* rhombohedral Ga3Al2PAs4 in R3m, #160, [11-20] axis strained uniaxially by -1.6%: PET-OMat-S+D3(BJ) (machine-learned potential) energy relative to the unstrained cell 2.031 meV/atom, uniaxial stress, positive in tension -1.821 GPa
* AlB5P5As in Pm, -1% uniaxial strain along [010]: GFN1-xTB (tight binding) energy relative to the unstrained cell 1.083 meV/atom, uniaxial stress, positive in tension -2.500 GPa
* hcp Al in P63/mmc, +3.6% shear strain between [1-100] and [0001]: EAM (force field) energy relative to the unstrained cell 1.643 meV/atom, shear stress 0.812 GPa
* HgZn3Se2Te2 in R3m, -1% uniaxial strain along [1-100]: r2SCAN+D3(BJ) energy relative to the unstrained cell 0.490 meV/atom, uniaxial stress, positive in tension -0.577 GPa
* anticotunnite Li2O, [010] axis strained uniaxially by +1%: rigid-ion Morse (force field) energy relative to the unstrained cell 0.300 meV/atom, uniaxial stress, positive in tension 1.198 GPa
* InGaAl2N4 in R3m, -3.6% biaxial strain in the (0001) plane, other dimensions held: r²SCAN energy relative to the unstrained cell 47.56 meV/atom, mean in-plane stress, positive in tension -18.82 GPa
* trigonal InGa2Al3Sb6 in P3m1, #156, (11-20) plane strained biaxially by +2%, remaining dimensions unchanged: r2SCAN+SOC energy relative to the unstrained cell 9.231 meV/atom, mean in-plane stress, positive in tension 2.325 GPa
* stannite Cu2HgSnSe4, [110] axis strained uniaxially by +1.5%: DFT-LDA energy relative to the unstrained cell 1.032 meV/atom, uniaxial stress, positive in tension 0.958 GPa
* tetragonal Pd4Ni in I4/mmm, #139, [110] axis strained uniaxially by -2%: MACE-MPA-0 (machine-learned potential) energy relative to the unstrained cell 1.614 meV/atom, uniaxial stress, positive in tension -1.713 GPa
* orthorhombic SiC in Cmmm, #65, (001) in-plane biaxial strain of +0.8%: PBEsol+D3(BJ) energy relative to the unstrained cell 1.548 meV/atom, mean in-plane stress, positive in tension 2.215 GPa
* rhombohedral AgAlS2 in R-3m, #166, (0001) in-plane biaxial strain of +2%: PET-OMat-S (machine-learned potential) energy relative to the unstrained cell 6.008 meV/atom, mean in-plane stress, positive in tension 2.244 GPa
* Ta3ZrW2 in P4/mmm, +2% uniaxial strain along [001]: EAM (force field) energy relative to the unstrained cell 2.528 meV/atom, uniaxial stress, positive in tension 2.209 GPa
* tetragonal Mg5S2Te3 in I-4m2, #119, shear strain of +3.6% between the [110] and [001] directions: BLYP energy relative to the unstrained cell 2.698 meV/atom, shear stress 0.789 GPa
* tetragonal TaNO in I4_1md, #109, (001) in-plane biaxial strain of -1.5%: MS0 energy relative to the unstrained cell 7.316 meV/atom, mean in-plane stress, positive in tension -5.562 GPa
* monoclinic Cd2Sn2As2BiSb in C2, #5, [100] axis strained uniaxially by +2.4%: r²SCAN energy relative to the unstrained cell 2.641 meV/atom, uniaxial stress, positive in tension 1.110 GPa
* rhombohedral CdZn4O5 in R3m, #160, (0001) in-plane biaxial strain of +3%: MACE-MPA-0 (machine-learned potential) energy relative to the unstrained cell 13.51 meV/atom, mean in-plane stress, positive in tension 5.315 GPa
* Na2HgO2 in I4/mmm, -1.5% uniaxial strain along [100], other dimensions held: PET-OMAD-S+D3(BJ) (machine-learned potential) energy relative to the unstrained cell 0.839 meV/atom, uniaxial stress, positive in tension -1.246 GPa
* tetragonal PtS in P4_2/m, #84, [110] axis strained uniaxially by -1.5%: GFN1-xTB (tight binding) energy relative to the unstrained cell 0.653 meV/atom, uniaxial stress, positive in tension -0.801 GPa
* tetragonal Sc2Zr2FeRuCo2 in I4mm, #107, (001) in-plane biaxial strain of -1.2%: PET-OMat-S (machine-learned potential) energy relative to the unstrained cell 3.892 meV/atom, mean in-plane stress, positive in tension -3.270 GPa
* rhombohedral Li2MgHgF6 in R3, #146, [0001] axis strained uniaxially by +2%: r²SCAN energy relative to the unstrained cell 0.875 meV/atom, uniaxial stress, positive in tension 1.253 GPa
* BAlAs2 in Pmm2, -1.5% biaxial strain in the (001) plane: PET-OMat-S+D3(BJ) (machine-learned potential) energy relative to the unstrained cell 4.129 meV/atom, mean in-plane stress, positive in tension -2.540 GPa
* hexagonal W2AlC in P6_3/mmc, #194, (10-10) plane strained biaxially by -2.25%, remaining dimensions unchanged: PET-MAD-S 1.6 (machine-learned potential) energy relative to the unstrained cell 22.46 meV/atom, mean in-plane stress, positive in tension -12.56 GPa
* orthorhombic Ba4Pt2ZnCuSb4 in Imm2, #44, [001] axis strained uniaxially by -1%: PET-OMat-S (machine-learned potential) energy relative to the unstrained cell 0.604 meV/atom, uniaxial stress, positive in tension -0.585 GPa
* rhombohedral Cd4SSe3 in R3m, #160, (0001) in-plane biaxial strain of +2%: PET-OMat-S (machine-learned potential) energy relative to the unstrained cell 5.896 meV/atom, mean in-plane stress, positive in tension 1.591 GPa
* rhombohedral Ge5Si3 in R3m, #160, [11-20] axis strained uniaxially by -1.2%: GFN1-xTB (tight binding) energy relative to the unstrained cell 1.103 meV/atom, uniaxial stress, positive in tension -1.270 GPa
* orthorhombic In3AlP3As in Amm2, #38, (010) in-plane biaxial strain of -2.4%: SCAN+rVV10 energy relative to the unstrained cell 12.55 meV/atom, mean in-plane stress, positive in tension -3.220 GPa
* half-Heusler ZrCoBi, uniaxial [110] strain of +2%, laterally clamped: r²SCAN energy relative to the unstrained cell 5.176 meV/atom, uniaxial stress, positive in tension 4.111 GPa
* rhombohedral Mg2STe in R3m, #160, shear strain of +3% between the [1-100] and [0001] directions: DFT-LDA energy relative to the unstrained cell 0.827 meV/atom, shear stress 0.327 GPa
* rhombohedral Ca2SSe in R-3m, #166, [0001] axis strained uniaxially by -1.5%: DFT-LDA energy relative to the unstrained cell 1.299 meV/atom, uniaxial stress, positive in tension -1.204 GPa
* monoclinic Si6CSn2Ge3 in C2, #5, (001) in-plane biaxial strain of +1.6%: GGA-PBEsol energy relative to the unstrained cell 5.204 meV/atom, mean in-plane stress, positive in tension 2.502 GPa
* InAlN2 in P3m1, +0.5% biaxial strain in the (11-20) plane: OFR2 energy relative to the unstrained cell 1.402 meV/atom, mean in-plane stress, positive in tension 1.630 GPa
* rhombohedral Y2TeSe in R3m, #160, [11-20] axis strained uniaxially by +1.5%: PET-OMat-S (machine-learned potential) energy relative to the unstrained cell 1.225 meV/atom, uniaxial stress, positive in tension 1.010 GPa